r2SCAN+U run on LiNpF4 (C2/c) finished: volume per atom = 13 Å3/atom
r²SCAN run on tetragonal Ba2Zn4Ge3Bi (#115) finished: density of states at the Fermi energy = 0.20 per eV per atom
r²SCAN run on monoclinic La3Pd4Au2 (#12) finished: plasma frequency = 3.37 eV, rms Fermi velocity ⟨v_F²⟩^(1/2) = 4.59 ×10⁵ m/s, ρλ = 21.2 ×10⁻¹⁶ Ω m², minimum plasma frequency = 2.85 eV, plasma frequency along the direction where it is highest = 3.61 eV, ρλ along the most favorable axis = 17.5 ×10⁻¹⁶ Ω m²
r²SCAN run on Sc2CoGaC (P4/mmm) finished: interband imaginary permittivity ε″ at 3 eV = 13, interband imaginary permittivity ε″ at 5 eV = 7.5
r²SCAN run on cubic CaLaMgAg (#216) finished: reflectance dip wavelength = 420 nm, reflectance R(λ_dip) = 37 %
r²SCAN run on Cu2CdGeSe4 (Pc) finished: K0 = 62 GPa
r2SCAN+U run on monoclinic Ca2FeNbO6 (#14) finished: K0 = 175 GPa
r²SCAN run on orthorhombic Au2Zn3Al (#63) finished: interband imaginary permittivity ε″ at 0.5 eV = 59, interband imaginary permittivity ε″ at 0.75 eV = 50, interband imaginary permittivity ε″ at 1 eV = 34, interband imaginary permittivity ε″ at 1.25 eV = 22, interband imaginary permittivity ε″ at 1.5 eV = 18, interband imaginary permittivity ε″ at 2 eV = 16
r²SCAN run on tetragonal Ti5NbPd4 (#123) finished: minimum titanium–palladium bond distance d_min = 2.71 Å, minimum titanium–niobium bond distance d_min = 2.79 Å
r2SCAN+rVV10 run on tetragonal C12H16AgClN4O6 (#114) finished: number of 4d electrons per silver atom in filled states = 9.8, occupied Ag 4d band center relative to the valence band maximum = -0.95 eV, number of 2p electrons per carbon atom in filled states = 2.7, occupied C 2p band center relative to the valence band maximum = -4.87 eV, number of 2p electrons per oxygen atom in filled states = 4.7, occupied O 2p band center relative to the valence band maximum = -2.93 eV
r²SCAN run on hexagonal Er3NiAl3Ge2 (#189) finished: avg. Bader charge (Er) = 1.47 e, avg. Bader charge (Ni) = -2.39 e, avg. Bader charge (Al) = 0.79 e, avg. Bader charge (Ge) = -2.18 e
r²SCAN run on tetragonal BaPd4SbAs2 (#123) finished: free-carrier plasma energy without interband screening = 4.54 eV, minimum Drude plasma frequency over polarization directions = 3.87 eV, lowest plasmon energy ħω_pl = 13.25 eV, −ε′/ε″ (633 nm) = 0.71, total solar absorptance of an opaque surface = 43 %, T_vis of a 10 nm film = 45 %
r²SCAN run on orthorhombic Ca4Ni (#72) finished: Ca 3d PDOS at EF (states/eV/Ca atom) = 0.53, Ni 3d PDOS at EF (states/eV/Ni atom) = 0.24
r²SCAN run on tetragonal ordered Fe3Ge0.5Si0.5 (#123) finished: mean Bader atomic volume of iron = 11.1 Å³, mean Bader atomic volume of germanium = 15.0 Å³, mean Bader atomic volume of silicon = 13.9 Å³
r²SCAN run on tetragonal SrPd2SnSb (#129) finished: Fermi-level density of states g(EF) in the presence of SOC = 0.46 per eV per atom
HSE run on rhombohedral SrCdAsI (#166) finished: calculated min. direct gap = 1.43 eV, calculated Eg^SOC = 1.30 eV, calculated minimum direct band gap with spin-orbit coupling = 1.31 eV
r²SCAN run on orthorhombic La2Pt (#62) finished: hyperbolic window width = 0.00 eV, mean imaginary dielectric constant ε₂ due to interband transitions at wavelengths of 800 to 2500 nm = 40
r2SCAN+rVV10 run on C14H20CoCuN4O12 (P-1) finished: C24 = 1.6 GPa, C25 = 3.7 GPa, C26 = 8.6 GPa, C34 = -5.8 GPa, C35 = 6.6 GPa, C36 = -2.2 GPa
r²SCAN run on Tb4CoCd (F-43m) finished: Tb 5d PDOS at EF (states/eV/Tb atom) = 0.75, Co 3d PDOS at EF (states/eV/Co atom) = 0.33, Cd 4d PDOS at EF (states/eV/Cd atom) = 0.013
r2SCAN+rVV10 run on KScSnBr6 (P-31c) finished: mean Bader atomic volume of potassium = 22.0 Å³, mean Bader atomic volume of scandium = 10.4 Å³, mean Bader atomic volume of tin = 23.4 Å³, mean Bader atomic volume of bromine = 41.2 Å³
r2SCAN shifted to the HSE06 gap run on rhombohedral Cs2AgPu3O12 (#166) finished: RI (long-wavelength limit) = 2.32, high-frequency dielectric constant = 5.36, n(589 nm) = 2.65, optical anisotropy Δn in the long-wavelength limit = 0.069, Δn at 589 nm = 0.247, photon energy at which the direct absorption coefficient reaches 1 μm⁻¹ = 2.03 eV
r²SCAN run on monoclinic BaHfGe2O7 (#5) finished: energy above hull (E_hull) = 49 meV per atom, crystal binding energy relative to isolated atoms = 5.91 eV per atom, mass per unit volume = 6.02 g/cm³, E_form (SOC) = -2.634 eV per atom
HSE run on orthorhombic Ba2La2Se5 (#64) finished: calculated min. direct gap = 2.15 eV, calculated Eg^SOC = 1.99 eV, calculated minimum direct band gap with spin-orbit coupling = 2.02 eV
r2SCAN+rVV10 run on monoclinic NpH2Br8 (#12) finished: minimum hydrogen–bromine bond distance d_min = 1.43 Å, minimum neptunium–bromine bond distance d_min = 2.61 Å
r²SCAN run on Zr5Ge2 (C2/c) finished: enthalpy of formation = -0.6 eV per atom
r²SCAN run on MgCo3Al2 (P4/mmm) finished: R at λ = 450 nm = 48 %, R at λ = 550 nm = 53 %, R at λ = 633 nm = 53 %, R at λ = 650 nm = 52 %
r2SCAN+rVV10 run on monoclinic Ba2Cu2HfSe5 (#12) finished: number of 5p electrons per barium atom in filled states = 6.0, occupied Ba 5p band center relative to the valence band maximum = -13.30 eV, number of 3d electrons per copper atom in filled states = 9.7, occupied Cu 3d band center relative to the valence band maximum = -2.30 eV, number of 5d electrons per hafnium atom in filled states = 2.7, number of 4p electrons per selenium atom in filled states = 5.0
r²SCAN run on Al2SnO5 (Cmcm) finished: shear elastic modulus = 85.9 GPa, Young's modulus of elasticity = 223 GPa, Poisson ratio (ν) = 0.30, mass per unit volume = 4.79 g/cm³, bulk modulus B = 186 GPa, Ranganathan–Ostoja-Starzewski anisotropy index = 0.27
r²SCAN run on Nb2Fe3Ir (R-3m) finished: density of states at the Fermi energy = 0.95 per eV per atom
r²SCAN run on monoclinic Y4Fe4Ga (#12) finished: largest on-site spin moment (sphere-integrated) = 2.55 μB
r²SCAN run on orthorhombic NaNp2F9 (#62) finished: C44 = 27.4 GPa, C55 = 46.1 GPa, C66 = 13.4 GPa
r²SCAN run on orthorhombic TmOsB2 (#62) finished: mean Bader atomic volume of thulium = 12.9 Å³, mean Bader atomic volume of osmium = 18.0 Å³, mean Bader atomic volume of boron = 8.7 Å³